First-principles data

Calculations on a rearranged form of amorphous InGaZnO4 with OH, after replacing 5.2 OH per nm² by Br (1.16 nm² cell) with r2SCAN+rVV10 (remark: a rebuilt layer, which a real surface needn't reach; one patch of a glass that a learned potential made) yield an average Bader charge, before surface modification, on surface Ga atoms that receive 1 added Br of 1.94 e, a mean net atomic charge (Bader) after modification, surface Ga with 1 added Br neighbours of 1.82 e, a d_bb(Ga–O), mean over intact back bonds, before modification, surface Ga bonded to 1 added Br of 1.901 Å and an average backbond length to O after the modification for surface Ga bound to 1 of the added Br (intact backbonds only) of 1.874 Å. With r2SCAN+rVV10, we obtain for HF-adsorbed β-Si3N4(10-10) (2.3 molecules/nm², initially bare) (periodic surface cell, 1.32 nm² in area) (remark: a rebuilt layer, which a real surface needn't reach) an average Bader charge, before surface modification, on surface Si atoms that receive 1 added F of 3.12 e, a mean net atomic charge (Bader) after modification, surface Si with 1 added F neighbours of 3.27 e, a d_bb(Si–N), mean over intact back bonds, before modification, surface Si bonded to 1 added F of 1.644 Å and an average backbond length to N after the modification for surface Si bound to 1 of the added F (intact backbonds only) of 1.716 Å. Calculations on hydroxylated monoclinic HfO2(-111), with 2.3 terminal OH and 2.3 bridging OH per nm², after adsorbing 4.6 HF per nm² (1.31 nm² cell) with r2SCAN+rVV10 (remark: a rebuilt layer, which a real surface needn't reach) yield an average Bader charge, before surface modification, on surface Hf atoms that receive 1 added F of 2.72 e, a mean net atomic charge (Bader) after modification, surface Hf with 1 added F neighbours of 2.74 e, a d_bb(Hf–O), mean over intact back bonds, before modification, surface Hf bonded to 1 added F of 2.147 Å and an average backbond length to O after the modification for surface Hf bound to 1 of the added F (intact backbonds only) of 2.138 Å. Calculations on Br-covered Si(100) at 8.5 Br atoms/nm², starting from the clean p(2×2) buckled-dimer surface (periodic surface cell, 1.18 nm² in area) with r2SCAN+rVV10 (remark: a rebuilt layer, which a real surface needn't reach) yield an average Bader charge, before surface modification, on surface Si atoms that receive 1 added Br of -0.08 e, a mean net atomic charge (Bader) after modification, surface Si with 1 added Br neighbours of 0.63 e, a mean d(Si–Si) of intact back bonds, pre-modification, surface Si receiving 1 added Br of 2.348 Å and a mean interatomic distance along intact Si–Si back bonds in the modified surface, for surface Si binding 1 added Br of 2.400 Å. With r2SCAN+rVV10, we obtain for initially clean rutile TiO2(110) with 0.9 adsorbed HCl molecules per nm² (periodic surface cell, 1.15 nm² in area) (remark: sensitive to the slab's thickness) an average Bader charge, before surface modification, on surface Ti atoms that receive 1 added Cl of 2.33 e, a mean net atomic charge (Bader) after modification, surface Ti with 1 added Cl neighbours of 2.32 e, a d_bb(Ti–O), mean over intact back bonds, before modification, surface Ti bonded to 1 added Cl of 1.911 Å and an average backbond length to O after the modification for surface Ti bound to 1 of the added Cl (intact backbonds only) of 1.995 Å. With r2SCAN+rVV10, we obtain for aluminum (100) surface, bare before adsorption, with 6.3 × 10¹⁴ H atoms/cm² adsorbed (periodic surface cell, 1.27 nm² in area) an average Bader charge, before surface modification, on surface Al atoms that receive 1 added H of 0.00 e, a mean net atomic charge (Bader) after modification, surface Al with 1 added H neighbours of 0.51 e, a mean d(Al–Al) of intact back bonds, pre-modification, surface Al receiving 1 added H of 2.839 Å and a mean interatomic distance along intact Al–Al back bonds in the modified surface, for surface Al binding 1 added H of 2.831 Å. Calculations on amorphous Ta2O5 with OH (rearranged, 1.6 HF adsorbed per nm²) (periodic surface cell, 1.27 nm² in area) with r2SCAN+rVV10 (remark: one patch of a glass that a learned potential made) yield an average Bader charge, before surface modification, on surface Ta atoms that receive 1 added F of 3.03 e, a mean net atomic charge (Bader) after modification, surface Ta with 1 added F neighbours of 3.11 e, a d_bb(Ta–O), mean over intact back bonds, before modification, surface Ta bonded to 1 added F of 1.971 Å and an average backbond length to O after the modification for surface Ta bound to 1 of the added F (intact backbonds only) of 1.991 Å. Calculations on initially bare AlN(10-10), after replacing 3.2 N per nm² by 3 Br each (0.93 nm² cell) with r2SCAN+rVV10 (remark: a rebuilt layer, which a real surface needn't reach) yield a mean Bader charge before the modification, lifted surface Al bonded to 3 Br of the added atoms of 2.50 e and an average Bader charge after modification on lifted surface Al bonded to 3 added Br of 2.40 e. With r2SCAN+rVV10, we obtain for initially bare monoclinic ZrO2(-111), after replacing 5.3 O per nm² by 2 Cl each (1.33 nm² cell) (remark: a rebuilt layer, which a real surface needn't reach) an average Bader charge, before surface modification, on surface Zr atoms that receive 1 added Cl of 2.66 e, a mean net atomic charge (Bader) after modification, surface Zr with 1 added Cl neighbours of 2.64 e, a d_bb(Zr–O), mean over intact back bonds, before modification, surface Zr bonded to 1 added Cl of 2.150 Å and an average backbond length to O after the modification for surface Zr bound to 1 of the added Cl (intact backbonds only) of 2.139 Å. With r2SCAN+rVV10, we obtain for molybdenum (110) surface, bare before adsorption, with 3.6 × 10¹⁴ F atoms/cm² adsorbed (periodic surface cell, 0.84 nm² in area) an average Bader charge, before surface modification, on surface Mo atoms that receive 1 added F of -0.07 e, a mean net atomic charge (Bader) after modification, surface Mo with 1 added F neighbours of 0.17 e, a mean d(Mo–Mo) of intact back bonds, pre-modification, surface Mo receiving 1 added F of 2.695 Å and a mean interatomic distance along intact Mo–Mo back bonds in the modified surface, for surface Mo binding 1 added F of 2.713 Å. With r2SCAN+rVV10, we obtain for the hydroxylated MgO(111) surface (13.1 bridging OH per nm²) after adsorption of 6.6 HF per nm² (periodic surface cell, 0.92 nm² in area) (remark: a rebuilt layer, which a real surface needn't reach) an average Bader charge, before surface modification, on surface Mg atoms that receive 1 added F of 1.75 e, a mean net atomic charge (Bader) after modification, surface Mg with 1 added F neighbours of 1.75 e, a d_bb(Mg–O), mean over intact back bonds, before modification, surface Mg bonded to 1 added F of 2.068 Å and an average backbond length to O after the modification for surface Mg bound to 1 of the added F (intact backbonds only) of 2.069 Å. Calculations on fully dehydroxylated, siloxane-bridged α-quartz SiO2(0001) following uptake of 3.5 HBr/nm² on the clean surface (periodic surface cell, 1.44 nm² in area) with r2SCAN+rVV10 (remark: a rebuilt layer, which a real surface needn't reach) yield a mean Bader charge before the modification, lifted surface O bonded to 1 H of the added atoms of -1.67 e, an average Bader charge after modification on lifted surface O bonded to 1 added H of -1.44 e, an O–Si bond length before modification, averaged over the intact back bonds of raised surface O bonded to 1 added H of 1.606 Å and an avg. O–Si backbond length, post-modification (intact bonds only, raised surface O with 1 added H attached) of 1.627 Å.